At the HISS+SOC level, VMoN (space group P4/nmm) (keeping the TaMoN lattice) shows a density of electronic states g(E) within roughly 0.2 eV on either side of the Fermi level of 0.453 states/eV per atom. At the r²SCAN level, ordered CaMgSe0.25S0.25Te1.5 (space group Pm) shows a hole eff. mass (directional harmonic avg.) of 0.443 m_0 and a highest Gamma-point phonon wavenumber of the calculated cell of 315.9 cm⁻¹. At the SevenNet-l3i5 (machine-learned potential) level, CsRbTeF6 (space group P3) shows a formation energy per atom of -2.55 eV/atom. At the GGA-PBEsol level, NbRh2Al3 (space group P4/mmm) shows an atomic volume of 14.2 Å³ per atom. At the HSE06+D3(BJ) level, Al2S2Te (space group C2/m) shows a hole eff. mass (directional harmonic avg.) of 0.348 m_0, a polycrystalline shear modulus in the Voigt-Reuss-Hill approximation of 20.74 GPa, a Young's modulus E in the Hill approximation of 52.95 GPa, a highest Gamma-point phonon wavenumber of the calculated cell of 495.8 cm⁻¹ and a Poisson's ratio (Hill) of 0.277. At the r²SCAN+SOC level, RbICl2 (space group P63/mmc) shows a me* of 1.08 m_0. At the r²SCAN level, CaAgMgSi2 (space group I-4m2) (keeping the CaAgZnSi2 lattice) shows an avg. NN distance rNN of 2.562 Å and an average nearest-neighbor distance at the 4-coordinate Mg site of 2.575 Å. According to HSE06, ordered In0.6Al0.4As (space group R3m) (under an applied pressure of 1 GPa) has a relative volume change of -1.497 %. At the HSE06 level, MoPt5 (space group Cmmm) (on the lattice of FePt5) shows a lowest zone-center optical phonon frequency (negative if imaginary) of 95.75 cm⁻¹. According to HSE06, CaMgZn2Al (space group I-4m2) has a density of electronic states g(E) within roughly 0.2 eV on either side of the Fermi level of 0.408 states/eV per atom, a single-crystal elastic constant C11 of 40.02 GPa, a single-crystal elastic constant C12 of 55.08 GPa, a single-crystal elastic constant C13 of 48.75 GPa, a single-crystal elastic constant C33 of 59.91 GPa and a single-crystal elastic constant C44 of 29.30 GPa. According to BLYP+SOC, L12 TiCo3 ((110)-plane biaxial strain: +1.2%) has a density of electronic states g(E) within roughly 0.2 eV on either side of the Fermi level of 1.216 states/eV per atom, a maximum local spin moment of 1.066 Bohr magnetons and a max. abs. orbital moment on a single atom of 0.058 Bohr magnetons. At the r²SCAN level, Ti2CGe MAX phase shows an atomic volume of 13.3 Å³ per atom. According to HSE12s, GeC (space group R-3m) has a calculated Eg^dir of 2.695 eV. According to HSE06, La2AlGa (space group Amm2) has a formation energy per atom of -0.58 eV/atom. At the LDA level, YScAlN3 (space group C2/m) (remark: doubtful: it includes the strain energy of another functional's geometry) shows a formation energy per atom of -2.07 eV/atom. According to r²SCAN+rVV10, VSnS2Se2 (space group P-3m1) has a density of electronic states g(E) within roughly 0.2 eV on either side of the Fermi level of 0.279 states/eV per atom, a spin polarisation of the electronic states near the Fermi level of 84.89 % and a maximum local spin moment of 1.373 Bohr magnetons. At the GGA-PBEsol level, PrMn2Ge2 (space group I4/mmm) shows an atomic volume of 16.7 Å³ per atom. At the GGA-PBEsol level, SrPtAl (space group P-62m) (keeping the CaPtAl lattice) shows an avg. NN distance rNN of 2.755 Å and an average nearest-neighbor distance at the 15-coordinate Sr site of 3.231 Å. According to r²SCAN, ZrPd2Ga (space group Fm-3m) has an atomic volume of 16.5 Å³ per atom. According to PET-MAD-S 1.6 (machine-learned potential), tetragonal SrTiO3 (space group I4/mcm) (shear strain of +1.2% between the [110] and [001] directions) has a lowest zone-center optical phonon frequency (negative if imaginary) of -87.89 cm⁻¹. At the DD-RSH-CAM level, Cs2RbTlPd2S4 (space group Cm) shows a calculated Eg^dir of 2.851 eV. At the r²SCAN+D3(BJ)-ATM level, La6IrO12 (space group R-3) (uniaxial strain ε = +2.4% along [0001]) shows a magnetic moment per atom of 0.16 μB/atom. At the r²SCAN level, CuAgCd2Ga2Se6 (space group P1) shows a mean Cu–neighbor distance (4 nearest neighbors) of 2.428 Å. At the PET-MAD-S 1.6 (machine-learned potential) level, Cu4TiTe4 (space group I-42m) (uniaxial strain ε = +0.75% along [110]) shows an atomic volume of 23.9 Å³ per atom. According to LDA, Cs2Na3LiF6 (space group C2) has a calculated band gap of 5.79 eV. According to GGA-PBEsol, RbCdSbBr5Cl (space group P1) has an atomic volume of 36.3 Å³ per atom. According to r²SCAN, ordered Ta1.5Nb0.5Mn (space group Fmm2) has a calculated band gap of 0.00 eV. According to r²SCAN, PdS2F (space group C2221) has a density of electronic states g(E) within roughly 0.2 eV on either side of the Fermi level of 0.350 states/eV per atom. According to DD-RSH-CAM, scheelite-type SrMoO4 (space group I41/a) (+4.5% biaxial strain in the (100) plane) has a calculated band gap of 7.10 eV. According to HSE06, SrZrP2O8 (space group C2/m) has a bulk modulus B0 of 65 GPa. At the PET-OMAD-S (machine-learned potential) level, Mg4Pd3In (space group P4/mmm) (remark: doubtful: it relaxed to a cell whose proportions differ from the given one's by over 8%) shows a formation energy per atom of -0.55 eV/atom. At the LDA level, MoAl (space group Pmma) shows a density of electronic states g(E) within roughly 0.2 eV on either side of the Fermi level of 0.562 states/eV per atom and an avg. Fermi velocity vF of 5.179 10⁵ m/s.